amorphous In-Ga-Zn oxide (In:Ga:Zn = 1:1:2), Zn atom (bonded to 4 O at 1.90 to 2.10 Å), defect-free, quenched sample 7 / HSE06 on r²SCAN geometries (remark: such values missed their lab check; a learned potential made the glass) / quadrupole coupling C_Q of ⁶⁷Zn -21.3 MHz
amorphous In-Zn-O with In:Zn = 1:5, Zn atom (bonded to 5 O at 2.00 to 2.17 Å), quenched, defect-free, sample ID 3 / HSE06 on r²SCAN geometries (remark: such values missed their lab check; a learned potential made the glass) / quadrupole coupling C_Q of ⁶⁷Zn 18.7 MHz
amorphous In-Ga-Zn oxide (In:Ga:Zn = 1:1:4), Zn atom (bonded to 5 O; 3.99 Å from the defect) at interstitial H (charge -1; as H on metal; nearest metals In at 1.8 Å, In at 2.1 Å, Zn at 2.2 Å, Zn at 2.4 Å and Zn at 3.2 Å) / HSE06 on r²SCAN geometries (remark: such values missed their lab check; a learned potential made the glass; usually not the lowest form at this charge) / quadrupole coupling C_Q of ⁶⁷Zn -13.2 MHz
amorphous oxide with a metal composition of In:Ga:Zn = 1:3:6, Zn atom (with a share of the trapped electrons; neighbours O at 2.00, 2.06 and 2.12 Å; nearest metal Ga at 2.55 Å; 2.35 Å from the defect) at interstitial H (charge -1; as a hydroxyl; nearest metals Ga at 2.3 Å, Zn at 2.3 Å, Zn at 2.6 Å, Zn at 2.7 Å and Zn at 2.8 Å) / LAK on r²SCAN geometries (remark: such values missed their lab check; a learned potential made the glass; metals trap two of the electrons, and in HSE06 such forms are almost never as stable as charge +1) / quadrupole coupling C_Q of ⁶⁷Zn -21.9 MHz / field-gradient asymmetry η 0.45
amorphous In-Zn oxide (In:Zn = 1:3), Zn atom (bonded to 4 O; 2.93 Å from the defect) at an O vacancy holding one H (charge -1; as H on metal; the missing O was bonded to 3 In and 1 Zn; nearest metals In at 1.6 Å, In at 2.0 Å, Zn at 2.3 Å, In at 2.7 Å and In at 3.6 Å) / LAK on r²SCAN geometries (remark: such values missed their lab check; a learned potential made the glass; it may ionize in a larger cell; metals trap two of the electrons, and in HSE06 such forms are almost never as stable as charge +1) / quadrupole coupling C_Q of ⁶⁷Zn -23.1 MHz
amorphous phase of InGaZnO4 (3 K/ps quench), Zn atom (bonded to 5 O at 1.95 to 2.17 Å), quenched, defect-free, sample ID 6 / HSE06 on r²SCAN geometries (remark: such values missed their lab check; a learned potential made the glass; the sign means little, as η is near 1) / quadrupole coupling C_Q of ⁶⁷Zn -18.2 MHz
amorphous oxide with a metal composition of In:Ga:Zn = 3:2:1, Zn atom (bonded to 5 O; to 4 O without the defect; 2.76 Å from the defect) at interstitial H (charge +1; as a hydroxyl; nearest metals Zn at 2.4 Å, In at 2.6 Å, Zn at 2.8 Å, Ga at 3.2 Å and Ga at 3.4 Å) / LAK on r²SCAN geometries (remark: such values missed their lab check; a learned potential made the glass; the sign means little, as η is near 1) / quadrupole coupling C_Q of ⁶⁷Zn 18.9 MHz
amorphous In-Zn-O with In:Zn = 2:1, Zn atom (bonded to 4 O; 3.54 Å from the defect) at two interstitial H from a split H2 (charge 0; as one H on metal and a hydroxyl; the metals nearest to either H are Zn at 1.8 Å, In at 2.0 Å, Zn at 2.5 Å, In at 2.6 Å and In at 2.6 Å) / HSE06 on r²SCAN geometries (remark: such values missed their lab check; a learned potential made the glass) / quadrupole coupling C_Q of ⁶⁷Zn 17.7 MHz
amorphous In-Zn-O with In:Zn = 1:2, Zn atom (bonded to 4 O at 1.93 to 2.03 Å), quenched, defect-free, sample ID 7 / r2SCAN (remark: such values missed their lab check; a learned potential made the glass; the sign means little, as η is near 1) / quadrupole coupling C_Q of ⁶⁷Zn 16.6 MHz / field-gradient asymmetry η 0.94
amorphous Ga-Zn-O with Ga:Zn = 1:1, Zn atom (bonded to 4 O; 3.80 Å from the defect) at an O vacancy (charge 0; the missing O was bonded to 2 Ga and 1 Zn; nearest metals Ga at 1.5 Å, Ga at 1.7 Å, Ga at 3.5 Å, Ga at 3.6 Å and Zn at 3.6 Å) / HSE06 on r²SCAN geometries (remark: such values missed their lab check; a learned potential made the glass; includes a lasting rearrangement of the glass) / quadrupole coupling C_Q of ⁶⁷Zn 14.2 MHz
amorphous oxide with a metal composition of In:Ga:Zn = 1:3:2, Zn atom (bonded to 5 O at 1.97 to 2.27 Å), quenched, defect-free, sample ID 6 / HSE06 on r²SCAN geometries (remark: such values missed their lab check; a learned potential made the glass) / quadrupole coupling C_Q of ⁶⁷Zn 22.8 MHz
amorphous Ga-Zn oxide (Ga:Zn = 1:5), Zn atom (bonded to 4 O; 3.90 Å from the defect) at interstitial H (charge -1; as H on metal; nearest metals Zn at 1.6 Å, Ga at 2.6 Å, Zn at 2.7 Å, Zn at 3.0 Å and Ga at 3.0 Å) / HSE06 on r²SCAN geometries (remark: such values missed their lab check; a learned potential made the glass; usually not the lowest form at this charge; includes a lasting rearrangement of the glass) / quadrupole coupling C_Q of ⁶⁷Zn 14.0 MHz